Simulation summary

Calculations on SiHF3 adsorbed on the Si-terminated TaSi2(10-12) surface with detailed balance with unit sticking on optB88-vdW//rev-vdW-DF2 (remark: the same calculation in rev-vdW-DF2 missed its lab check on binding energies; some starts fell apart, so it may be short-lived) yield a log10 of the desorption rate constant in s⁻¹ at 200 °C of 12.3, a log10 of the desorption rate constant in s⁻¹ at 300 °C of 12.7 and a log10 of the desorption rate constant in s⁻¹ at 400 °C of 12.9.
Calculations on Al(N(CH3)2)2F adsorbed on Al/Rh-terminated RhAl(110) with detailed balance with unit sticking on rev-vdW-DF2 (remark: this method missed its lab check on binding energies) yield a log10 of the desorption rate constant in s⁻¹ at 200 °C of -8.8, a log10 of the desorption rate constant in s⁻¹ at 300 °C of -3.8 and a log10 of the desorption rate constant in s⁻¹ at 400 °C of -0.4.
With detailed balance with unit sticking on r2SCAN+rVV10//rev-vdW-DF2, we obtain for CH3C(CH2)OH adsorbed on Ru(10-11) (remark: the same calculation in rev-vdW-DF2 missed its lab check on binding energies) a log10 of the desorption rate constant in s⁻¹ at 200 °C of -3.5, a log10 of the desorption rate constant in s⁻¹ at 300 °C of 0.3 and a log10 of the desorption rate constant in s⁻¹ at 400 °C of 2.9.
Calculations on Cu(Me-amd) adsorbed on Al-terminated θ-CuAl2(001) (Me-amd: N,N'-dimethylacetamidinate) with detailed balance with unit sticking on r2SCAN+rVV10//rev-vdW-DF2 (remark: the same calculation in rev-vdW-DF2 missed its lab check on binding energies; some starts fell apart, so it may be short-lived) yield a log10 of the desorption rate constant in s⁻¹ at 200 °C of -30.7, a log10 of the desorption rate constant in s⁻¹ at 300 °C of -22.0 and a log10 of the desorption rate constant in s⁻¹ at 400 °C of -15.9.
Calculations on the NH3 adsorbate on the Al/Co-terminated CoAl(110) facet with detailed balance with unit sticking on optB88-vdW//rev-vdW-DF2 (remark: the same calculation in rev-vdW-DF2 missed its lab check on binding energies) yield a log10 of the desorption rate constant in s⁻¹ at 200 °C of 6.8, a log10 of the desorption rate constant in s⁻¹ at 300 °C of 8.3 and a log10 of the desorption rate constant in s⁻¹ at 400 °C of 9.3.
Calculations on CH4 adsorbed on the Ir(111) surface with detailed balance with unit sticking on optB88-vdW//rev-vdW-DF2 (remark: the same calculation in rev-vdW-DF2 missed its lab check on binding energies) yield a log10 of the desorption rate constant in s⁻¹ at 200 °C of 11.0, a log10 of the desorption rate constant in s⁻¹ at 300 °C of 11.1 and a log10 of the desorption rate constant in s⁻¹ at 400 °C of 11.2.
With detailed balance with unit sticking on r2SCAN+rVV10//rev-vdW-DF2, we obtain for Al(CH3CH(CH2)CH3)2Br adsorbed on Al-terminated γ-TiAl(110) (remark: the same calculation in rev-vdW-DF2 missed its lab check on binding energies; some starts fell apart, so it may be short-lived; the slab's lower magnetic state isn't used) a log10 of the desorption rate constant in s⁻¹ at 200 °C of 1.7, a log10 of the desorption rate constant in s⁻¹ at 300 °C of 4.7 and a log10 of the desorption rate constant in s⁻¹ at 400 °C of 6.8.
With detailed balance with unit sticking on optB88-vdW//rev-vdW-DF2, we obtain for MoOCl3 adsorbed on the Mo(321) surface (remark: the same calculation in rev-vdW-DF2 missed its lab check on binding energies; some starts fell apart, so it may be short-lived) a log10 of the desorption rate constant in s⁻¹ at 200 °C of -47.6, a log10 of the desorption rate constant in s⁻¹ at 300 °C of -36.0 and a log10 of the desorption rate constant in s⁻¹ at 400 °C of -27.8.
With detailed balance with unit sticking on optB88-vdW//rev-vdW-DF2, we obtain for CO2 adsorbed on the Al-terminated RuAl(100) surface (remark: the same calculation in rev-vdW-DF2 missed its lab check on binding energies) a log10 of the desorption rate constant in s⁻¹ at 200 °C of -1.0, a log10 of the desorption rate constant in s⁻¹ at 300 °C of 2.1 and a log10 of the desorption rate constant in s⁻¹ at 400 °C of 4.2.
With detailed balance with unit sticking on optB88-vdW//rev-vdW-DF2, we obtain for WBr5 surface species on an WSi2(112) slab (tetragonal, Si-terminated) (remark: the same calculation in rev-vdW-DF2 missed its lab check on binding energies) a log10 of the desorption rate constant in s⁻¹ at 200 °C of -16.9, a log10 of the desorption rate constant in s⁻¹ at 300 °C of -10.8 and a log10 of the desorption rate constant in s⁻¹ at 400 °C of -6.6.
With detailed balance with unit sticking on rev-vdW-DF2, we obtain for Al(C2H5)2(acac) on Al/Ni-terminated NiAl(110) (acac: acetylacetonate) (remark: this method missed its lab check on binding energies) a log10 of the desorption rate constant in s⁻¹ at 200 °C of 9.6, a log10 of the desorption rate constant in s⁻¹ at 300 °C of 11.6 and a log10 of the desorption rate constant in s⁻¹ at 400 °C of 12.9.
Calculations on AlBr3 adsorbed on the Al-terminated Al3Ti(110) surface with detailed balance with unit sticking on optB88-vdW//rev-vdW-DF2 (remark: the same calculation in rev-vdW-DF2 missed its lab check on binding energies) yield a log10 of the desorption rate constant in s⁻¹ at 200 °C of -5.7, a log10 of the desorption rate constant in s⁻¹ at 300 °C of -1.9 and a log10 of the desorption rate constant in s⁻¹ at 400 °C of 0.8.
Calculations on SiH3OH adsorbed on the W(110) surface with detailed balance with unit sticking on r2SCAN+rVV10//rev-vdW-DF2 (remark: the same calculation in rev-vdW-DF2 missed its lab check on binding energies; some starts fell apart, so it may be short-lived) yield a log10 of the desorption rate constant in s⁻¹ at 200 °C of -18.1, a log10 of the desorption rate constant in s⁻¹ at 300 °C of -12.0 and a log10 of the desorption rate constant in s⁻¹ at 400 °C of -7.6.
With detailed balance with unit sticking on r2SCAN+rVV10//rev-vdW-DF2, we obtain for CH3CCH adsorbed on Si-terminated C54-TiSi2(111) (remark: the same calculation in rev-vdW-DF2 missed its lab check on binding energies) a log10 of the desorption rate constant in s⁻¹ at 200 °C of -7.9, a log10 of the desorption rate constant in s⁻¹ at 300 °C of -3.5 and a log10 of the desorption rate constant in s⁻¹ at 400 °C of -0.4.
Calculations on MoO2Cl adsorbed on Si-terminated Mo3Si(110) with detailed balance with unit sticking on optB88-vdW//rev-vdW-DF2 (remark: the same calculation in rev-vdW-DF2 missed its lab check on binding energies) yield a log10 of the desorption rate constant in s⁻¹ at 200 °C of -25.7, a log10 of the desorption rate constant in s⁻¹ at 300 °C of -18.0 and a log10 of the desorption rate constant in s⁻¹ at 400 °C of -12.6.
Calculations on tmeda adsorbed on Ni(111) (tmeda: tetramethylethylenediamine) with detailed balance with unit sticking on optB88-vdW//rev-vdW-DF2 (remark: the same calculation in rev-vdW-DF2 missed its lab check on binding energies) yield a log10 of the desorption rate constant in s⁻¹ at 200 °C of 1.5, a log10 of the desorption rate constant in s⁻¹ at 300 °C of 4.5 and a log10 of the desorption rate constant in s⁻¹ at 400 °C of 6.7.
With detailed balance with unit sticking on optB88-vdW//rev-vdW-DF2, we obtain for SiCl3F adsorbed on Ru/Si-terminated CsCl-type RuSi(110) (remark: the same calculation in rev-vdW-DF2 missed its lab check on binding energies) a log10 of the desorption rate constant in s⁻¹ at 200 °C of 11.4, a log10 of the desorption rate constant in s⁻¹ at 300 °C of 12.1 and a log10 of the desorption rate constant in s⁻¹ at 400 °C of 12.6.
Calculations on atomic Br adsorbed on Si-terminated ZrSi2(021) (axes c < a < b) with detailed balance with unit sticking on r2SCAN+rVV10//rev-vdW-DF2 (remark: the same calculation in rev-vdW-DF2 missed its lab check on binding energies) yield a log10 of the desorption rate constant in s⁻¹ at 200 °C of -23.7, a log10 of the desorption rate constant in s⁻¹ at 300 °C of -17.1 and a log10 of the desorption rate constant in s⁻¹ at 400 °C of -12.5.
Calculations on Hf(N(CH3)2)4 adsorbed on Hf/N-terminated HfN(100) with detailed balance with unit sticking on rev-vdW-DF2 (remark: this method missed its lab check on binding energies; the program warned about an electronic state) yield a log10 of the desorption rate constant in s⁻¹ at 200 °C of -9.9, a log10 of the desorption rate constant in s⁻¹ at 300 °C of -4.2 and a log10 of the desorption rate constant in s⁻¹ at 400 °C of -0.2.
With detailed balance with unit sticking on r2SCAN+rVV10//rev-vdW-DF2, we obtain for HMe-amd adsorbed on Co/Si-terminated CoSi(100) (HMe-amd: N,N'-dimethylacetamidine) (remark: the same calculation in rev-vdW-DF2 missed its lab check on binding energies; the slab's lower magnetic state isn't used) a log10 of the desorption rate constant in s⁻¹ at 200 °C of -2.7, a log10 of the desorption rate constant in s⁻¹ at 300 °C of 1.2 and a log10 of the desorption rate constant in s⁻¹ at 400 °C of 3.8.
Calculations on MoO2Br adsorbed on Mo/N-terminated β-Mo2N(001) with detailed balance with unit sticking on optB88-vdW//rev-vdW-DF2 (remark: the same calculation in rev-vdW-DF2 missed its lab check on binding energies) yield a log10 of the desorption rate constant in s⁻¹ at 200 °C of -38.1, a log10 of the desorption rate constant in s⁻¹ at 300 °C of -28.2 and a log10 of the desorption rate constant in s⁻¹ at 400 °C of -21.2.
Calculations on SiHF3 adsorbed on the Rh(211) surface with detailed balance with unit sticking on r2SCAN+rVV10//rev-vdW-DF2 (remark: the same calculation in rev-vdW-DF2 missed its lab check on binding energies; some starts fell apart, so it may be short-lived; the slab's lower magnetic state isn't used) yield a log10 of the desorption rate constant in s⁻¹ at 200 °C of 11.7, a log10 of the desorption rate constant in s⁻¹ at 300 °C of 12.1 and a log10 of the desorption rate constant in s⁻¹ at 400 °C of 12.5.
Calculations on SiH3Cl adsorbed on the Cu(111) surface with detailed balance with unit sticking on rev-vdW-DF2 (remark: this method missed its lab check on binding energies) yield a log10 of the desorption rate constant in s⁻¹ at 200 °C of 12.0, a log10 of the desorption rate constant in s⁻¹ at 300 °C of 12.7 and a log10 of the desorption rate constant in s⁻¹ at 400 °C of 13.1.
With detailed balance with unit sticking on r2SCAN+rVV10//rev-vdW-DF2, we obtain for the SiI3CH2CHCH2 adsorbate on a Ni/Si-terminated NiSi(010) slab (bulk axes b < a < c) (remark: the same calculation in rev-vdW-DF2 missed its lab check on binding energies) a log10 of the desorption rate constant in s⁻¹ at 200 °C of -8.3, a log10 of the desorption rate constant in s⁻¹ at 300 °C of -3.4 and a log10 of the desorption rate constant in s⁻¹ at 400 °C of 0.1.
With detailed balance with unit sticking on rev-vdW-DF2, we obtain for AlBr adsorbed on the Al-terminated Al3Ta(110) surface (remark: this method missed its lab check on binding energies; the surface itself rearranges; some starts fell apart, so it may be short-lived) a log10 of the desorption rate constant in s⁻¹ at 200 °C of 0.3, a log10 of the desorption rate constant in s⁻¹ at 300 °C of 3.0 and a log10 of the desorption rate constant in s⁻¹ at 400 °C of 4.9.
Calculations on CO adsorbed on Si-terminated CoSi2(111) with detailed balance with unit sticking on r2SCAN+rVV10//rev-vdW-DF2 (remark: the same calculation in rev-vdW-DF2 missed its lab check on binding energies) yield a log10 of the desorption rate constant in s⁻¹ at 200 °C of -1.9, a log10 of the desorption rate constant in s⁻¹ at 300 °C of 1.2 and a log10 of the desorption rate constant in s⁻¹ at 400 °C of 3.3.
Calculations on Al(C2H5)2(acac) on Al/Ir-terminated IrAl(110) (acac: acetylacetonate) with detailed balance with unit sticking on r2SCAN+rVV10//rev-vdW-DF2 (remark: the same calculation in rev-vdW-DF2 missed its lab check on binding energies; a bond is so stretched that an adsorbate may be little more than its pieces) yield a log10 of the desorption rate constant in s⁻¹ at 200 °C of -3.0, a log10 of the desorption rate constant in s⁻¹ at 300 °C of 1.5 and a log10 of the desorption rate constant in s⁻¹ at 400 °C of 4.6.
Calculations on HCHO adsorbed on RhSi(011) (MnP type, b < a < c setting) with Si termination with detailed balance with unit sticking on rev-vdW-DF2 (remark: this method missed its lab check on binding energies) yield a log10 of the desorption rate constant in s⁻¹ at 200 °C of 0.8, a log10 of the desorption rate constant in s⁻¹ at 300 °C of 3.7 and a log10 of the desorption rate constant in s⁻¹ at 400 °C of 5.6.
With detailed balance with unit sticking on rev-vdW-DF2, we obtain for CH3CH2CH3 adsorbed on the Co(0001) surface (remark: this method missed its lab check on binding energies) a log10 of the desorption rate constant in s⁻¹ at 200 °C of 11.8, a log10 of the desorption rate constant in s⁻¹ at 300 °C of 12.3 and a log10 of the desorption rate constant in s⁻¹ at 400 °C of 12.6.
With detailed balance with unit sticking on RPBE//rev-vdW-DF2, we obtain for MoF4 adsorbed on Si-terminated hexagonal MoSi2(10-11) (remark: the same calculation in rev-vdW-DF2 missed its lab check on binding energies; the surface itself rearranges) a log10 of the desorption rate constant in s⁻¹ at 200 °C of 8.0, a log10 of the desorption rate constant in s⁻¹ at 300 °C of 10.0 and a log10 of the desorption rate constant in s⁻¹ at 400 °C of 11.4.
Calculations on CH3CH(CH3)NCCH2 adsorbed on the Si-terminated NiSi2(111) surface with detailed balance with unit sticking on RPBE//rev-vdW-DF2 (remark: the same calculation in rev-vdW-DF2 missed its lab check on binding energies) yield a log10 of the desorption rate constant in s⁻¹ at 200 °C of 10.2, a log10 of the desorption rate constant in s⁻¹ at 300 °C of 11.8 and a log10 of the desorption rate constant in s⁻¹ at 400 °C of 12.9.
With detailed balance with unit sticking on optB88-vdW//rev-vdW-DF2, we obtain for SiH2Cl2 bound to the Si-terminated (210) face of TiSi (unit cell with b < c < a) (remark: the same calculation in rev-vdW-DF2 missed its lab check on binding energies) a log10 of the desorption rate constant in s⁻¹ at 200 °C of 2.0, a log10 of the desorption rate constant in s⁻¹ at 300 °C of 4.6 and a log10 of the desorption rate constant in s⁻¹ at 400 °C of 6.4.